First-principles data

Within HSE06 + spin-orbit coupling, p-type carriers in Ge1 O4 Zr1 (space group I4<sub>1</sub>/amd) is found to have a Seebeck coefficient (1e+18 cm⁻³ doping, 600 K) of 813 μV K⁻¹, a Seebeck coefficient (1e+19 cm⁻³ doping, 600 K) of 615 μV K⁻¹, a Seebeck coefficient (1e+20 cm⁻³ doping, 600 K) of 417 μV K⁻¹ and a Seebeck coefficient (1e+21 cm⁻³ doping, 600 K) of 224 μV K⁻¹.
Holes in Rb2Pd(NO2)2Cl2 (space group Cmce) was studied in r2SCAN + spin-orbit coupling, where its Seebeck coefficient (1e+18 cm⁻³ doping, 600 K) equals 755 μV K⁻¹, its Seebeck coefficient (1e+19 cm⁻³ doping, 600 K) equals 556 μV K⁻¹, its Seebeck coefficient (1e+20 cm⁻³ doping, 600 K) equals 357 μV K⁻¹ and its Seebeck coefficient (1e+21 cm⁻³ doping, 600 K) equals 148 μV K⁻¹.
P-type carriers in Ag3 F3 O3 W1 (space group R3) was studied in HSE06 + spin-orbit coupling, where its Seebeck coefficient (1e+18 cm⁻³ doping, 600 K) equals 778 μV K⁻¹, its Seebeck coefficient (1e+19 cm⁻³ doping, 600 K) equals 579 μV K⁻¹, its Seebeck coefficient (1e+20 cm⁻³ doping, 600 K) equals 381 μV K⁻¹ and its Seebeck coefficient (1e+21 cm⁻³ doping, 600 K) equals 185 μV K⁻¹.
Conduction-band electrons in Bi1 Cu1 Mo2 O8 (space group P1) was studied in HSE06 + spin-orbit coupling, where its Seebeck coefficient (1e+18 cm⁻³ doping, 600 K) equals -754 μV K⁻¹, its Seebeck coefficient (1e+19 cm⁻³ doping, 600 K) equals -555 μV K⁻¹, its Seebeck coefficient (1e+20 cm⁻³ doping, 600 K) equals -358 μV K⁻¹ and its Seebeck coefficient (1e+21 cm⁻³ doping, 600 K) equals -171 μV K⁻¹.
Electrons in Ba2MgB6O12 (space group R-3) was studied in HSE06 + spin-orbit coupling, where its Seebeck coefficient (1e+18 cm⁻³ doping, 600 K) equals -507 μV K⁻¹, its Seebeck coefficient (1e+19 cm⁻³ doping, 600 K) equals -311 μV K⁻¹, its Seebeck coefficient (1e+20 cm⁻³ doping, 600 K) equals -135 μV K⁻¹ and its Seebeck coefficient (1e+21 cm⁻³ doping, 600 K) equals -71 μV K⁻¹.
P-type carriers in Cd2 Mg1 S3 (space group Cmc2<sub>1</sub>) was studied in r2SCAN + spin-orbit coupling, where its Seebeck coefficient (1e+18 cm⁻³ doping, 600 K) equals 719 μV K⁻¹, its Seebeck coefficient (1e+19 cm⁻³ doping, 600 K) equals 521 μV K⁻¹, its Seebeck coefficient (1e+20 cm⁻³ doping, 600 K) equals 326 μV K⁻¹ and its Seebeck coefficient (1e+21 cm⁻³ doping, 600 K) equals 146 μV K⁻¹.
Within r2SCAN + spin-orbit coupling, conduction-band electrons in anti-Ruddlesden-Popper Ba<sub>4</sub>Bi<sub>2</sub>O (remark: The undoped crystal's own electrons and holes change the coefficient by 10 μV/K or more up to 10¹⁸ per cm³ at 600 K and up to 10¹⁹ at 900 K, and the second set's often at heavier doping and lower temperature too. Those values hang on the gap, and on giving electrons and holes the same relaxation time. r2SCAN usually makes a gap too narrow. HSE06 gives these bands a gap of 0.48 eV) is found to have a Seebeck coefficient (1e+18 cm⁻³ doping, 600 K) of -288 μV K⁻¹, a Seebeck coefficient (1e+19 cm⁻³ doping, 600 K) of -220 μV K⁻¹ and a Seebeck coefficient (1e+20 cm⁻³ doping, 600 K) of -90 μV K⁻¹.
Electrons in Cs4KLiGa2F12 (space group R-3m) was studied in HSE06 + spin-orbit coupling, where its Seebeck coefficient (1e+18 cm⁻³ doping, 600 K) equals -487 μV K⁻¹, its Seebeck coefficient (1e+19 cm⁻³ doping, 600 K) equals -292 μV K⁻¹ and its Seebeck coefficient (1e+20 cm⁻³ doping, 600 K) equals -120 μV K⁻¹.
Within HSE06 + spin-orbit coupling, electrons in K2PdCl4 (space group P4/mmm) is found to have a Seebeck coefficient (1e+18 cm⁻³ doping, 600 K) of -643 μV K⁻¹, a Seebeck coefficient (1e+19 cm⁻³ doping, 600 K) of -445 μV K⁻¹, a Seebeck coefficient (1e+20 cm⁻³ doping, 600 K) of -253 μV K⁻¹ and a Seebeck coefficient (1e+21 cm⁻³ doping, 600 K) of -88 μV K⁻¹.
Within r2SCAN + spin-orbit coupling, p-type carriers in Ag1 Hg2 In1 S4 (space group I-42m) (remark: The undoped crystal's own electrons and holes change the coefficient by 10 μV/K or more up to 10¹⁹ per cm³ at 600 K and up to 10²⁰ at 900 K, and the second set's often at heavier doping and lower temperature too. Those values, of which some even have their sign reversed, hang on the gap, and on giving electrons and holes the same relaxation time. r2SCAN usually makes a gap too narrow. HSE06 gives these bands a gap of 0.90 eV) is found to have a Seebeck coefficient (1e+18 cm⁻³ doping, 600 K) of -109 μV K⁻¹, a Seebeck coefficient (1e+19 cm⁻³ doping, 600 K) of 359 μV K⁻¹, a Seebeck coefficient (1e+20 cm⁻³ doping, 600 K) of 267 μV K⁻¹ and a Seebeck coefficient (1e+21 cm⁻³ doping, 600 K) of 118 μV K⁻¹.
P-type carriers in Mg1 O9 Sb2 Sr3 (space group P-3m1) was studied in HSE06 + spin-orbit coupling, where its Seebeck coefficient (1e+18 cm⁻³ doping, 600 K) equals 788 μV K⁻¹, its Seebeck coefficient (1e+19 cm⁻³ doping, 600 K) equals 590 μV K⁻¹, its Seebeck coefficient (1e+20 cm⁻³ doping, 600 K) equals 392 μV K⁻¹ and its Seebeck coefficient (1e+21 cm⁻³ doping, 600 K) equals 199 μV K⁻¹.
Within r2SCAN + spin-orbit coupling, p-type carriers in Mg1 O7 P2 Sr1 (space group P2<sub>1</sub>/c) (remark: The holes are so heavy that they may hop rather than move in bands, which the calculation assumes) is found to have a Seebeck coefficient (1e+18 cm⁻³ doping, 600 K) of 813 μV K⁻¹, a Seebeck coefficient (1e+19 cm⁻³ doping, 600 K) of 614 μV K⁻¹, a Seebeck coefficient (1e+20 cm⁻³ doping, 600 K) of 416 μV K⁻¹ and a Seebeck coefficient (1e+21 cm⁻³ doping, 600 K) of 215 μV K⁻¹.